DFT results

At the r2SCAN meta-GGA level, the (10-11) surface of Ba3O2S (P-3m1) (ending in half a plane of Ba over O, Ba and S) shows an occupied surface-state energy referenced to the valence band top of 0.25 eV and a direction-averaged surface stress (tensile positive) of 0.4 N/m. According to r2SCAN meta-GGA, the (100) surface of Pd2ZrGa (Fm-3m) (ending in ZrGa over 2 Pd) has a work function of 3.6 eV. At the r2SCAN meta-GGA level, a neutral gold monovacancy in blue gold (In₂Au) (Au-rich conditions) shows a formation energy of the unrelaxed defect of 1.60 eV. At the r²SCAN with HSE06 band edges level, Ba on Ti's site in anatase TiO2 (I41/amd) (remark: further charges may be stable) shows a N_unpaired (q = +4) of 0.00, a N_unpaired (q = +3) of 1, a N_unpaired (q = 0) of 0.00 and a N_unpaired (q = -2) of 0.00. At the r²SCAN with HSE06 band edges level, a chromium atom occupying a gallium lattice site in ordered Ga₀.₇₅Al₀.₂₅P (I4̄2m) (Wyckoff site 2a, x = 0, y = 0, z = 0) shows a luminescence band width at 300 K for capture of a hole by the defect with charge -1 of 0.22 eV. At the HSE06 hybrid DFT level, the (0 0 1) facet of TaZnO₃ (P1̄) (terminated by O over TaO, from the bulk band edges) shows an ionization potential of 6.6 eV. At the r2SCAN meta-GGA level, the (1 1 1) facet of Co₄MgSc (F4̄3m) (terminated by half a plane of Co over Mg) shows a work function of 3.4 eV. At the HSE06 hybrid DFT level, the (1 0 0) facet of Cu₃SnP₄O₁₆ (Pm) (terminated by 3 O over O, from the bulk band edges) shows an EA of 7.2 eV.